Calculations on ScGeSe3 (space group R-3) with r2SCAN+rVV10 yield a shear modulus of 20 GPa and a Young's modulus of 50 GPa.
With r2SCAN+rVV10, we obtain for Hg3TeSe2 (space group Cc) a shear modulus of 13 GPa and a Young's modulus of 35 GPa.